KSbP2Se6 (P21) by a photodiode's simulation (drift-diffusion, with HSE06's gap and carriers and r2SCAN+rVV10's spectrum) → bandwidth-efficiency product 0.00 GHz
Bi2In4O9 (Pbam) by r2SCAN meta-GGA → density 7.29 g/cm³, energy above competing phases 68 meV/atom, cohesive energy 4.24 eV/atom
stannite CuZn2GaSe4 (I-42m) by HSE06 hybrid DFT → complexity factor of the electrons in HSE06 0.9, electron mass in HSE06, in the lightest direction 0.13 mₑ, electron mass in HSE06, in the heaviest direction 0.14 mₑ, least vertical distance from the electrons' band to the next, near its edge, in HSE06 1.36 eV, assured complexity factor of the electrons in HSE06 0.9, assured density-of-states mass of the electrons in HSE06 0.13 mₑ
SmAuGa (Pnma) by isotropic Eliashberg theory in r2SCAN → superconducting temperature by isotropic Eliashberg theory in r2SCAN 1.1 K
Sc5MgZn6 (Immm) by r2SCAN meta-GGA → bulk modulus 78 GPa
BaAg4Te3 (Cmcm), wavelength: 850, thickness: 1500, diameter: 30, bias: 3, gap: HSE06, bands: hse06 by a photodiode's simulation (drift-diffusion, with HSE06's gap and carriers and r2SCAN+rVV10's spectrum) → photodiode bandwidth 14.969 GHz, quantum efficiency at 850 nm 100 %, bandwidth-efficiency product 14.96 GHz, saturation current density 1649.0 A/cm²
Na7Cd2 (P-3m1), (11-22) surface by r2SCAN+rVV10 (remark: perhaps lowered by a distortion) → surface energy 0.35 J/m²
MoRhSi (Pnma) by r2SCAN meta-GGA (remark: the magnetic order is undecided) → largest atomic moment 0.55 μB, magnetisation 0.00 T, size of the spin polarisation at Fermi level 0.00 %, lead of parallel spins over the best other order -9 meV per magnetic atom
Ca2La2In2N (I41/amd) by HSE06 hybrid DFT (remark: without scattering by electrons; metallic, and in good metals electrons carry most of the heat; the lattice part leaves out scattering by electrons, so may be too high) → lattice thermal conductivity along a at 300 K by the Boltzmann equation in HSE06 1.97 W/(m K), lattice thermal conductivity along b at 300 K by the Boltzmann equation in HSE06 1.97 W/(m K), lattice thermal conductivity along c at 300 K by the Boltzmann equation in HSE06 1.46 W/(m K), mean lattice thermal conductivity with one isotope of each element at 300 K by the Boltzmann equation in HSE06 1.81 W/(m K), lattice thermal conductivity in its best direction at 300 K by the Boltzmann equation in HSE06 1.97 W/(m K)
Sr2Au3Sb (Fmmm) by r2SCAN meta-GGA → spin polarisation of the current, negative for the minority spin 0.00 %, lowest plasma frequency of any direction 0.91 eV, highest plasma frequency of any direction 3.93 eV, resistivity times mean free path 32.1 10⁻¹⁶ Ω m², resistivity times mean free path, along the best axis 19.7 10⁻¹⁶ Ω m², resistivity times mean free path, along the worst axis 313.9 10⁻¹⁶ Ω m²
TiGeO3 (R-3) by r2SCAN+U+rVV10 → share of the heat-carrying phonons' scattering that is by four-phonon collisions at 300 K by the Boltzmann equation in r2SCAN+U 7.5 %, free path beyond which half of the heat is carried at 300 K by the Boltzmann equation in r2SCAN+U 158.5 nm, mean lattice thermal conductivity with one isotope of each element at 300 K by the Boltzmann equation in r2SCAN+U 12.08 W/(m K), rise in the lattice thermal conductivity in r2SCAN+U with dispersion forces at 300 K with one isotope of each element 1.13 %
Sc2SnO5 (Cmc21) by r2SCAN meta-GGA → density 4.50 g/cm³, energy above competing phases 44 meV/atom, cohesive energy 6.23 eV/atom
Ca3La3(BO3)5 (P63mc) by r2SCAN meta-GGA → density 4.50 g/cm³, energy above competing phases -11 meV/atom, cohesive energy 6.79 eV/atom
SbS (P21/c) by vdW-DF-cx → magnetic moment 0.00 μB per atom
Ti6C2O (P42/mnm) by phonons alone in r2SCAN, at 300 K → mean free path of electrons at 300 K in r2SCAN, with any correction for spin-orbit coupling 4.2 nm, phonon-limited resistivity at 300 K in r2SCAN, with any correction for spin-orbit coupling 39.50 μΩ cm
GaAlSnTe (Cc) by r2SCAN's bands fitted to HSE06's (with spin-orbit coupling) → band gap of the bands used, in HSE06 with spin-orbit coupling 1.04 eV
Ca2NiRh4B4 (Fmmm) by r2SCAN meta-GGA → magnetic moment 0.00 μB per atom
BaAgO2 (P4/mmm), (001) surface by r2SCAN meta-GGA → work function 1.86 eV
Fe3Ni4H (I4mm) by r2SCAN meta-GGA → largest atomic moment 2.95 μB, magnetisation 1.60 T, size of the spin polarisation at Fermi level 52 %, lead of parallel spins over the best other order 5 meV per magnetic atom
orthorhombic tungsten hemicarbide(102) surface by r2SCAN meta-GGA → work function 4.83 eV; vs measured: W2C (phase not stated): work function = 4.58 eV (Richardson value, A = 190 A/cm2K2, thermionic emission)
In3Te2Se2 (R-3m) by r2SCAN+rVV10 → spin polarisation of the current, negative for the minority spin 0.00 %, root-mean-square Fermi velocity 8.51 10⁵ m/s, lowest plasma frequency of any direction 1.35 eV, resistivity times mean free path 40.1 10⁻¹⁶ Ω m², resistivity times mean free path, along the best axis 28.6 10⁻¹⁶ Ω m², resistivity times mean free path, along the worst axis 203.4 10⁻¹⁶ Ω m²
Cu2HgSiTe3S (Cm) by r2SCAN meta-GGA → magnetic moment 0.00 μB per atom
La4MnOS6 (P63mc) by r2SCAN meta-GGA → density 5.06 g/cm³, energy above competing phases 15 meV/atom, cohesive energy 5.77 eV/atom
ScTi2N2(105) surface (Immm) by r2SCAN meta-GGA → work function 2.95 eV